Computed values

According to WC, a (110) slab of CrNb₂Ru (P4/mmm) (film 8.7 angstroms in thickness) has a density of states within about 0.2 eV of the Fermi energy of 1.171 states/eV per atom. According to DFT (LDA), a neutral missing tellurium atom (VTe) (site 3 of 6) in Cd₂HgMg₃Te₆ (Cm) (36-atom supercell, elemental reference states) (remark: doubtful: it includes the strain energy of another functional's geometry) has a ΔE_f of 2.3 eV. According to DFT (r2SCAN), a (110) slab of Ca₂Ge₃O₈ (C2/m) (film 5.1 angstroms in thickness) has an E_vac − E_CBM of 3.4 eV. At the DFT-PBEsol level, Si₈TiV₂Zr (P1) shows a density of states within about 0.4 eV of the Fermi energy of 0.495 states/eV per atom. As measured, O2Ti (I41/amd) has a band gap of 3.2 eV (anatase, bulk value). At the GW (G0W0 from HSE06) level, anatase O₂Ti (I4₁/amd) shows a calculated widest gap in the density of states around E_F of 4.044 eV and a calculated HOMO-LUMO energy gap ΔE_HL of 4.044 eV. According to DFT (r2SCAN), a neutral missing cesium atom (VCs) in BiCs₂F₆ (P3̄m1) (27-atom supercell, elemental reference states) (remark: doubtful: a missing or small moment may come from starting with too little spin, or none) has a ΔE_f of 5.0 eV. At the r2SCAN+SOC level, a (010) slab of GePd₃ (Pnma) (film 3.9 angstroms in thickness) (remark: doubtful: it includes the strain energy of another functional's geometry) shows a surface energy per unit area of 1.6 J m-2. When HgO (montroydite, Pnma) is measured, the band gap is 1.9 eV. At the HSE06+D3(BJ) level, hexagonal HgO shows a calculated widest gap in the density of states around E_F of 2.510 eV and a calculated HOMO-LUMO energy gap ΔE_HL of 2.510 eV. According to SevenNet-0 (machine-learned potential), As₂LaZn₂ (P3̄m1) (remark: without LO-TO splitting) has a highest-frequency Γ mode without LO–TO splitting of 181 cm^-1. At the SevenNet-0 (machine-learned potential) level, Al₂CuRu₃ (P3̄m1) shows a compression modulus of 187 GPa. At the DFT-PBEsol level, Fe₂GePY (I4mm) (remark: without LO-TO splitting) shows a highest-frequency Γ mode without LO–TO splitting of 431 cm^-1. According to BEEF-vdW, Pt4Cu (R-3m) has a density of states within about 0.2 eV of the Fermi energy of 1.321 states/eV per atom. At the hybrid DFT (HSE06) level, a (0001) slab of Co₂Fe₂Ge (R3̄m) (film 8.2 angstroms in thickness) shows a WF of 3.7 eV. At the EV93 level, a neutral cadmium-on-zinc antisite (CdZn) (site 3 of 5) in CdSeTe₅Zn₅ (Cm) (periodic cell with 36 atoms) shows a calculated widest gap in the density of states around E_F of 1.309 eV and a calculated HOMO-LUMO energy gap ΔE_HL of 1.309 eV. At the DFT-PBEsol level, a neutral S interstitial in MgGd3AlS7 (P63) (24-atom cell) shows a greatest distance moved by any host atom of 0.605 Å. At the r2SCAN+SOC level, a (110) slab of LaPt (Fm3̄m) (film 8.4 angstroms in thickness) shows a surface energy per unit area of 1.1 J m-2.